{"formula": "MnCrAlB2", "sg": "C2/m", "xc": "DFT (LDA)", "remark": "doubtful: it includes the strain energy of another functional's geometry", "ΔH_mix relative to Mn2AlB2 (Cmmm) and Cr2AlB2 (Cmmm) [meV/atom]": -10.89}